Computed values

Task: estimate the HSE06 hybrid DFT result for L12 TiIr3 in Pm-3m (+1% equibiaxial strain in (001)).
Answer: density of states within about 0.2 eV of the Fermi energy 0.499 states/eV per atom, average vF 5.636 10⁵ m/s, strain energy Es 4.721 meV per atom and avg. in-plane stress (+ = tension) 5.340 GPa